{"compound": "HfGeS3", "space_group": "Pnma", "method": "r²SCAN+rVV10", "modulus of elasticity in shear [GPa]": 18, "Young's modulus [GPa]": 45}
{"compound": "La4Sn2I3", "space_group": "P-3m1, No. 164", "method": "r²SCAN+rVV10", "modulus of elasticity in shear [GPa]": 14, "Young's modulus [GPa]": 35}